With PBEsol, we obtain for Pca2₁ HfO<sub>2</sub> with 3.12% Al on cation sites and 1.56% H on anion sites (stress-free, single Hf<sub>31</sub>AlO<sub>63</sub>H special quasirandom structure, lowest-barrier path found without constraints for polarization reversal in 32 formula units) (remark: not checked against measurements) a ferroelectric switching barrier of 63.4 meV per formula unit.
Calculations on wurtzite-type AlN with magnesium substituted on 16.7% and silicon on 16.7% of the cation sites (film orientation (0001), biaxial strain +3%, one Al<sub>32</sub>Mg<sub>8</sub>Si<sub>8</sub>N<sub>48</sub> SQS, switching path: uniform, via layered hexagonal) with LDA (remark: not checked against measurements) yield a ferroelectric switching barrier of 199.8 meV per formula unit, an energy of the switched state relative to the initial state, with the dopant sites unchanged of 0.8 meV per formula unit and a P<sub>s</sub> along c (ΔP/2) of 120.4 μC/cm².
Calculations on polar orthorhombic (Pca21) Hf0.5Zr0.5O2 with Gd on 6.25% of the cation sites and compensating vacancies on 1.56% of the O sites ((001) film at +2% biaxial strain, one quasi-random Hf15Zr15Gd2O63 cell, lowest unconstrained path found for polarization reversal in 32 formula units) with HSE06 on r2SCAN+rVV10 geometries (remark: not checked against measurements; the path passes a structure below both polar states; may be too low; its saddle is one of uniform reversal) yield a ferroelectric switching barrier of 6.1 meV per formula unit.
Calculations on oxygen-deficient ferroelectric o-phase ZrO<sub>2</sub> (Pca2_1), uncompensated, O-site vacancy fraction 3.12% ((111)-oriented film under +2% in-plane biaxial strain, Zr<sub>32</sub>O<sub>62</sub> cell, homogeneous switching through the tetragonal structure) with PBEsol (remark: not checked against measurements) yield a ferroelectric switching barrier of 36.3 meV per formula unit, an energy of the switched state relative to the initial state, with the dopant sites unchanged of 2.5 meV per formula unit and a P<sub>s</sub> along c (ΔP/2) of 51.0 μC/cm².
With PBEsol, we obtain for polar orthorhombic (Pca21) HfO2 with Ce on 12.5% of the cation sites ((111) film at 0% biaxial strain, one quasi-random Hf28Ce4O64 cell, uniform polarization reversal with oxygen crossing the cation planes, through Pbcm) (remark: not checked against measurements) a ferroelectric switching barrier of 166.6 meV per formula unit, an energy of the switched state relative to the initial state, with the dopant sites unchanged of -0.3 meV per formula unit and a P<sub>s</sub> along c (ΔP/2) of 71.5 μC/cm².
With r2SCAN+rVV10, we obtain for polar orthorhombic (Pca21) HfO<sub>2</sub> with Al on 3.12% of the cation sites and V on 3.12% of the cation sites (zero stress, one Hf<sub>30</sub>AlVO<sub>64</sub> SQS supercell, coherent switching, oxygen moving across the cation planes, Pbcm pathway) (remark: not checked against measurements) a ferroelectric switching barrier of 154.7 meV per formula unit, an energy of the switched state relative to the initial state, with the dopant sites unchanged of -2.9 meV per formula unit and a P<sub>s</sub> along c (ΔP/2) of 74.8 μC/cm².
With r2SCAN, we obtain for wurtzite AlN with Zn on 16.7% of the cation sites and Si on 16.7% of the cation sites ((0001) film at +3% biaxial strain, one quasi-random Al32Zn8Si8N48 cell, lowest unconstrained path found for polarization reversal in 48 formula units) (remark: not checked against measurements) a ferroelectric switching barrier of 81.1 meV per formula unit.
Calculations on Pca2₁ ZrO<sub>2</sub> with 6.25% Ta on cation sites and 3.12% N on anion sites (fully relaxed, one Zr<sub>30</sub>Ta<sub>2</sub>O<sub>62</sub>N<sub>2</sub> SQS, uniform switching through the tetragonal P4_2/nmc structure) with PBEsol (remark: not checked against measurements) yield a ferroelectric switching barrier of 42.7 meV per formula unit, an energy of the switched state relative to the initial state, with the dopant sites unchanged of 0.5 meV per formula unit and a P<sub>s</sub> along c (ΔP/2) of 54.2 μC/cm².
Calculations on wurtzite Al<sub>0.67</sub>Sc<sub>0.33</sub>N co-doped with 4.17% C and 4.17% O on the anion sublattice (stress-free, single Al<sub>32</sub>Sc<sub>16</sub>C<sub>2</sub>N<sub>44</sub>O<sub>2</sub> special quasirandom structure, lowest-barrier path found without constraints for polarization reversal in 48 formula units) with r2SCAN (remark: not checked against measurements) yield a ferroelectric switching barrier of 65.0 meV per formula unit.
Calculations on polar orthorhombic (Pca21) HfO2 with Sc on 6.25% of the cation sites and compensating vacancies on 1.56% of the O sites ((111) film at -1% biaxial strain, one quasi-random Hf30Sc2O63 cell, lowest unconstrained path found for polarization reversal in 32 formula units) with r2SCAN (remark: not checked against measurements) yield a ferroelectric switching barrier of 26.8 meV per formula unit.
With r2SCAN, we obtain for polar orthorhombic (Pca21) ZrO<sub>2</sub> with Sc on 6.25% of the cation sites and Mo on 3.12% of the cation sites (zero stress, one Zr<sub>29</sub>Sc<sub>2</sub>MoO<sub>64</sub> SQS supercell, coherent switching, oxygen moving across the cation planes, Pbcm pathway) (remark: not checked against measurements) a ferroelectric switching barrier of 140.5 meV per formula unit, an energy of the switched state relative to the initial state, with the dopant sites unchanged of 2.6 meV per formula unit and a P<sub>s</sub> along c (ΔP/2) of 69.6 μC/cm².
With HSE06 on r2SCAN+rVV10 geometries, we obtain for wurtzite AlN with Sr on 8.33% of the cation sites and Sn on 8.33% of the cation sites (stress-free, one quasi-random Al40Sr4Sn4N48 cell, uniform polarization reversal through the layered hexagonal structure) (remark: not checked against measurements) a ferroelectric switching barrier of 304.9 meV per formula unit.
Calculations on oxygen-deficient ferroelectric o-phase ZrO<sub>2</sub> (Pca2_1), uncompensated, O-site vacancy fraction 1.56% ((111) film, +2% biaxial strain, Zr<sub>32</sub>O<sub>63</sub> supercell, uniform switching with polar and spacer layers exchanging roles) with r2SCAN+rVV10 (remark: not checked against measurements) yield a ferroelectric switching barrier of 29.7 meV per formula unit, an energy of the switched state relative to the initial state, with the dopant sites unchanged of 8.4 meV per formula unit, a P<sub>s</sub> along c (ΔP/2) of 48.2 μC/cm² and an out-of-plane P<sub>s</sub> of 27.5 μC/cm².
With r2SCAN+rVV10, we obtain for polar Pca2₁ Hf<sub>0.5</sub>Zr<sub>0.5</sub>O<sub>2</sub> with anion-site N at 3.12% and charge-compensating O vacancies at 1.56% of the O sites (biaxially strained (-2%) (111) film, single Hf<sub>16</sub>Zr<sub>16</sub>O<sub>61</sub>N<sub>2</sub> SQS, coherent polarization reversal, O-crossing path through Pbcm (cation planes traversed)) (remark: not checked against measurements) a ferroelectric switching barrier of 154.1 meV per formula unit, an energy of the switched state relative to the initial state, with the dopant sites unchanged of 22.4 meV per formula unit, a P<sub>s</sub> along c (ΔP/2) of 66.4 μC/cm² and an out-of-plane P<sub>s</sub> of 39.6 μC/cm².
With r2SCAN+rVV10, we obtain for polar orthorhombic HfO<sub>2</sub> (space group 29) with cation-site Y at 6.25% and compensating O vacancies on 1.56% of the O sublattice (film orientation (001), 0% biaxial strain, single quasi-random Hf<sub>30</sub>Y<sub>2</sub>O<sub>63</sub> supercell, lowest unconstrained path located for switching 32 formula units) (remark: not checked against measurements; the path passes a structure below both polar states) a ferroelectric switching barrier of 34.4 meV per formula unit.
Calculations on wurtzite Al<sub>0.75</sub>Sc<sub>0.25</sub>N doped with Zr (6.25% of cation sites), charge-compensated by cation vacancies (2.08% of cation sites) (film orientation (0001), biaxial strain +2%, one Al<sub>32</sub>Sc<sub>12</sub>Zr<sub>3</sub>N<sub>48</sub> SQS, switching path: uniform, via layered hexagonal) with r2SCAN (remark: not checked against measurements) yield a ferroelectric switching barrier of 112.9 meV per formula unit, an energy of the switched state relative to the initial state, with the dopant sites unchanged of 8.1 meV per formula unit and a P<sub>s</sub> along c (ΔP/2) of 88.6 μC/cm².
Calculations on polar orthorhombic (Pca21) ZrO<sub>2</sub> with Al on 6.25% of the cation sites and Ta on 6.25% of the cation sites (biaxially strained (0%) (001) film, single Zr<sub>28</sub>Al<sub>2</sub>Ta<sub>2</sub>O<sub>64</sub> SQS, coherent polarization reversal, O-crossing path through Pbcm (cation planes traversed)) with r2SCAN (remark: not checked against measurements) yield a ferroelectric switching barrier of 151.1 meV per formula unit, an energy of the switched state relative to the initial state, with the dopant sites unchanged of 1.3 meV per formula unit and a P<sub>s</sub> along c (ΔP/2) of 77.8 μC/cm².
Calculations on wurtzite-type GaN with magnesium substituted on 12.5% and tungsten on 4.17% of the cation sites (stress-free, single Ga<sub>40</sub>Mg<sub>6</sub>W<sub>2</sub>N<sub>48</sub> special quasirandom structure, lowest-barrier path found without constraints for polarization reversal in 48 formula units) with r2SCAN (remark: not checked against measurements) yield a ferroelectric switching barrier of 96.2 meV per formula unit.
With r2SCAN, we obtain for polar orthorhombic ZrO<sub>2</sub> (space group 29) with cation-site Zn at 3.12% and compensating O vacancies on 1.56% of the O sublattice (film orientation (001), 0% biaxial strain, single quasi-random Zr<sub>31</sub>ZnO<sub>63</sub> supercell, lowest unconstrained path located for switching 32 formula units) (remark: not checked against measurements) a ferroelectric switching barrier of 26.7 meV per formula unit.
With HSE06 on r2SCAN+rVV10 geometries, we obtain for cerium-doped ZrO<sub>2</sub> in the polar Pca2_1 phase, Ce on 12.5% of cation sites (film orientation (001), 0% biaxial strain, single quasi-random Zr<sub>28</sub>Ce<sub>4</sub>O<sub>64</sub> supercell, lowest unconstrained path located for switching 32 formula units) (remark: not checked against measurements) a ferroelectric switching barrier of 23.0 meV per formula unit.
Calculations on polar orthorhombic ZrO<sub>2</sub> (space group 29) with cation-site Nd at 6.25% and compensating O vacancies on 1.56% of the O sublattice (biaxially strained (-2%) (001) film, single Zr<sub>30</sub>Nd<sub>2</sub>O<sub>63</sub> SQS, coherent polarization reversal, O-crossing path through Pbcm (cation planes traversed)) with r2SCAN+rVV10 (remark: not checked against measurements) yield a ferroelectric switching barrier of 116.5 meV per formula unit, an energy of the switched state relative to the initial state, with the dopant sites unchanged of 3.9 meV per formula unit and a P<sub>s</sub> along c (ΔP/2) of 64.1 μC/cm².
With HSE06 on r2SCAN+rVV10 geometries, we obtain for polar orthorhombic Hf<sub>0.5</sub>Zr<sub>0.5</sub>O<sub>2</sub> (space group 29) with cation-site Sr at 3.12% and compensating O vacancies on 1.56% of the O sublattice (film orientation (111), +2% biaxial strain, single quasi-random Zr<sub>16</sub>Hf<sub>15</sub>SrO<sub>63</sub> supercell, lowest unconstrained path located for switching 32 formula units) (remark: not checked against measurements) a ferroelectric switching barrier of 23.6 meV per formula unit.
With r2SCAN+rVV10, we obtain for polar orthorhombic Hf<sub>0.5</sub>Zr<sub>0.5</sub>O<sub>2</sub> (space group 29) with cation-site Ho at 6.25% and compensating O vacancies on 1.56% of the O sublattice (stress-free cell, one SQS of composition Hf<sub>15</sub>Zr<sub>15</sub>Ho<sub>2</sub>O<sub>63</sub>, uniform +P to -P reversal, polar ↔ spacer layers) (remark: not checked against measurements) a ferroelectric switching barrier of 48.6 meV per formula unit, an energy of the switched state relative to the initial state, with the dopant sites unchanged of 16.4 meV per formula unit and a P<sub>s</sub> along c (ΔP/2) of 48.8 μC/cm².
Calculations on polar orthorhombic (Pca21) ZrO2 with Y on 12.5% of the cation sites and compensating vacancies on 3.12% of the O sites ((001) film at +2% biaxial strain, one quasi-random Zr28Y4O62 cell, lowest unconstrained path found for polarization reversal in 32 formula units) with r2SCAN+rVV10 (remark: not checked against measurements; a more distorted form of the stress-free polar phase is lower) yield a ferroelectric switching barrier of 15.4 meV per formula unit.